{"formula": "Y4CuIn", "sg": "P21/m", "xc": "r²SCAN", "electronic density of states near the Fermi level (within about 0.4 eV) [states/eV per atom]": 0.869}
{"formula": "SrLa5Au6", "sg": "C2/m", "case": "substitutional platinum on the gold site (next to 6 Au, 6 La and 2 Sr), 1 in 18", "xc": "HSE", "electronic density of states near the Fermi level (within about 0.4 eV) [states/eV per atom]": 0.634}
{"formula": "ZrTi5NbN7", "sg": "Cm", "case": "substitutional phosphorus on the nitrogen site (site 1 of 7), 1 in 21", "xc": "HSE", "electronic density of states near the Fermi level (within about 0.4 eV) [states/eV per atom]": 0.311}
{"formula": "Sc3PdO", "sg": "Cmcm", "case": "substitutional sulfur on the oxygen site, 1 in 6", "xc": "GGA-PBEsol", "electronic density of states near the Fermi level (within about 0.4 eV) [states/eV per atom]": 0.828}
{"formula": "CoAlSi", "sg": "F-43m", "xc": "vdW-DF3-opt1", "electronic density of states near the Fermi level (within about 0.4 eV) [states/eV per atom]": 0.645}
{"formula": "V13Pd3", "sg": "Amm2", "case": "neutral vanadium-site vacancy (site 2 of 7), 32-atom cell", "xc": "HISS", "electronic density of states near the Fermi level (within about 0.4 eV) [states/eV per atom]": 0.669}
{"formula": "Ti2TaAlC2", "sg": "P-3m1", "case": "substitutional cadmium on the aluminum site, 12.5% Cd", "xc": "rev-vdW-DF2", "electronic density of states near the Fermi level (within about 0.4 eV) [states/eV per atom]": 0.357}
{"formula": "WIr2Al8", "sg": "Immm", "xc": "r²SCAN", "electronic density of states near the Fermi level (within about 0.4 eV) [states/eV per atom]": 0.243}
{"formula": "Ba2Ag4Bi3Sb", "sg": "C222", "case": "substitutional germanium on the bismuth site (5-fold site), 1 in 9", "xc": "GGA-PBEsol", "electronic density of states near the Fermi level (within about 0.4 eV) [states/eV per atom]": 0.368}
{"formula": "TiMo3Se8", "sg": "Pmm2", "xc": "r²SCAN", "electronic density of states near the Fermi level (within about 0.4 eV) [states/eV per atom]": 0.327}
{"formula": "WO2", "sg": "Fm-3m", "xc": "r²SCAN+SOC", "electronic density of states near the Fermi level (within about 0.4 eV) [states/eV per atom]": 1.246}
{"formula": "RuPt2NiAl4", "sg": "I4/mmm", "case": "neutral nickel antisite on the ruthenium site, 32-atom cell", "xc": "GGA-PBEsol", "electronic density of states near the Fermi level (within about 0.4 eV) [states/eV per atom]": 0.382}